shorted capacitor of wurtzite Al0.67Sc0.33N (0001) on Al(111) and under Ru(0001), 8 cation planes thick, ordered alloy with zigzag chains of the rarer cation, fcc Al and hcp Ru strained to fit the film, abrupt single-domain model, polarized away from the top interface, at the interface that the polarization points away from / r2SCAN+rVV10 (remark: not checked against measurements) / areal density of Al(film)–Ru(electrode) contacts 13.3 per nm² / minimum d(Al–Ru) across the interface (film Al, electrode Ru) 2.69 Å / average Al(film)–Ru(electrode) contact distance 2.91 Å